Calculated properties

When cubic Rh₇Sb [Fm3̄m] is calculated with r2SCAN, the rms Fermi velocity is 4.01 10⁵ m/s, the plasma frequency along the a axis is 5.61 eV, the b-axis plasma frequency is 5.61 eV and the c-axis plasma frequency is 5.61 eV.
We ran r2SCAN on orthorhombic Al₃NiY [Pnma] and found that its rms Fermi velocity is 4.90 10⁵ m/s, its plasma frequency along the a axis is 2.89 eV, its b-axis plasma frequency is 5.09 eV and its c-axis plasma frequency is 2.28 eV.
When hexagonal Al₃Cu₂La [P6/mmm] is calculated with r2SCAN, the rms Fermi velocity is 6.83 10⁵ m/s, the plasma frequency along the a axis is 4.61 eV, the b-axis plasma frequency is 4.61 eV and the c-axis plasma frequency is 4.16 eV.
When orthorhombic AlCoLu [Amm2] is calculated with r2SCAN, the rms Fermi velocity is 1.77 10⁵ m/s, the plasma frequency along the a axis is 1.27 eV, the b-axis plasma frequency is 1.87 eV and the c-axis plasma frequency is 1.73 eV.
When VNi4Zn3 [P4/mmm] is calculated with r2SCAN, the rms Fermi velocity is 4.60 10⁵ m/s, the plasma frequency along the a axis is 4.79 eV, the b-axis plasma frequency is 4.79 eV and the c-axis plasma frequency is 5.24 eV.
When Mn4Co3 [R-3] is calculated with r2SCAN, the rms Fermi velocity is 2.44 10⁵ m/s, the plasma frequency along the a axis is 2.62 eV, the b-axis plasma frequency is 2.62 eV and the c-axis plasma frequency is 3.08 eV.
When Ni5IrGa2 [Pbam] is calculated with r2SCAN, the rms Fermi velocity is 2.89 10⁵ m/s, the plasma frequency along the a axis is 3.27 eV, the b-axis plasma frequency is 3.31 eV and the c-axis plasma frequency is 3.87 eV.
When tetragonal AlCuFe [P4/nmm] is calculated with r2SCAN, the rms Fermi velocity is 5.77 10⁵ m/s, the plasma frequency along the a axis is 5.96 eV, the b-axis plasma frequency is 5.96 eV and the c-axis plasma frequency is 5.65 eV.